compound, symmetry, system, method, remark, energy of substitution [eV]
Fe2Si3, "P-3m1, no. 164", "Ru(Fe) defect, 1-in-18 replacement", TM, doubtful: it includes the strain energy of another functional's geometry, 0.30
In2Se, C2/m, "Pb substituting for In (next to 4 In and 2 Se), 1 in 16", vdW-DF-C09, doubtful: it includes the strain energy of another functional's geometry, 0.35
Ta2N, P-31m, "Bi substituting for Ta, 1 in 18", optB88-vdW, doubtful: it includes the strain energy of another functional's geometry, 5.57
Pb5S2Te3, "C2/m, no. 12", "Se(Te) defect (site 1 of 2), 1-in-9 replacement", vdW-DF2, doubtful: it includes the strain energy of another functional's geometry, -0.36
AuCaBa2, "P4/mmm, no. 123", "Cu(Au) defect, 1-in-8 replacement", r²SCAN, -, 1.77
Pb3Sn2S4Se, C2, "Cu substituting for Pb (site 3 of 3), 1 in 15", HSE06, doubtful: it includes the strain energy of another functional's geometry, 0.91
FeZr6As2, "P31m, no. 157", "Si(As) defect, 1-in-6 replacement", mBEEF, doubtful: it includes the strain energy of another functional's geometry, 1.05
SnZn5Ti2, "Pbam, no. 55", "Mo(Ti) defect, 1-in-8 replacement", r2SCAN+rVV10, -, 0.99
Pd3AuBi2Sb6, R-3, "Sn substituting for Bi, 1 in 8", HSE06, doubtful: it includes the strain energy of another functional's geometry, -0.13
Sr2AlNbO6, Fm-3m, "Zn substituting for Al, 1 in 4", PBEsol, -, 6.25
Zn2SSe, "Pm, no. 6", "Cl(S) defect (site 1 of 3), 1-in-6 replacement", SevenNet-0 (machine-learned potential), -, 0.09
Al2In3P5, "Cm, no. 8", "Pb(Al) defect (site 1 of 2), 1-in-6 replacement", PET-OMat-S (machine-learned potential), -, 1.78